First-principles data

* Si(100)-2×1 surface saturated with H–Si–Si–NH<sub>2</sub> dimers, all oriented the same way within a row, surface Si atom (bonded to 3 Si, and to C of the adsorbate; 1.7 Å below the adsorbate-free surface's top heavy atom) beside reacted CO (turned into CH2NO (with NH2 from the slab, on Si)), 0.85 nm⁻² coverage: r2SCAN on r2SCAN+rVV10 geometries (remark: other products may be lower) ground-state QTAIM charge of Si 0.54 e, Bader atomic charge q(Si) in the core-hole final state, hole charge counted -0.76 e
* α-cristobalite SiO2(101) with 2.4 OSiMe3 and 2.4 OH per nm², surface Si atom (bonded to 3 O, and to O of the adsorbate; 3.8 Å below the adsorbate-free surface's top heavy atom) beside adsorbed atomic O, coverage 0.61 per nm²: r2SCAN on r2SCAN+rVV10 geometries (remark: one of several forms of this termination; at best metastable, as a reacted form is lower; a bond of the surface opens) ground-state QTAIM charge of Si 3.23 e, Bader atomic charge q(Si) in the core-hole final state, hole charge counted 3.48 e
* beta-Si<sub>3</sub>N<sub>4</sub> [P6<sub>3</sub>/m], S substitutional on N, charge +1, on the N site with 3 Si at 1.73 Å, atom: Si with 3 N at 1.69 to 1.70 Å and 1 S at 2.10 Å, 2.1 Å from the defect: DFT-r2SCAN Si Bader charge q (ground state) 3.03 e, Bader charge difference Δq of Si (defective minus pristine crystal) -0.05 e